Computed values

Heusler TiCo2Sn [Fm-3m], at 3 GPa | PBEsol | net moment: 0.5 μB per atom [observed: TiCo2Sn (Fm-3m) at ambient pressure: saturation moment per atom = 0.5 μB (low temperature compared to Tc, SQUID magnetometry)]
VFeC [P3m1, #156], -0.8% [0001] uniaxial strain | r2SCAN | net moment: 0.6 μB per atom
MoWFe$_{2}$Ga$_{4}$Ge$_{4}$ [I-42m, #121] | LDA | net moment: 0.3 μB per atom
Co$_{2}$AgAu [P-6m2, #187], +1.5% [1-100] uniaxial strain | r2SCAN | net moment: 0.9 μB per atom
gupeiite (Fe$_{3}$Si), under 5 GPa pressure | PBEsol | net moment: 1.1 μB per atom [observed: Fe3Si (D0_3, Fm-3m) at ambient pressure: saturation moment per atom = 1.15 μB (polycrystal, 300 K, MPMS magnetometry)]
Sr$_{4}$FeV$_{2}$O$_{10}$ [I4/mmm, #139] | r2SCAN | net moment: 0.3 μB per atom
SrPbRu$_{2}$O$_{6}$ [I-42m, #121] | PBEsol | net moment: 0.3 μB per atom
MnBr2 [C2/m] | LDA (VWN) | net moment: 0.0 μB per atom
ZrFe$_{6}$Ge$_{6}$ [P6/mmm, #191], (11-20)-plane biaxial strain: +2.4%, cell clamped out of plane | r2SCAN | net moment: 1.2 μB per atom
Na$_{3}$BiCr$_{2}$O$_{6}$ [C2/m, #12] | r2SCAN | net moment: 0.5 μB per atom
KNa$_{2}$NiF$_{5}$ [P4/mbm, #127] | PBE+U | net moment: 0.2 μB per atom
VS$_{2}$, isolated sheet | PBE (remark: doubtful) | net moment: 0.1 μB per atom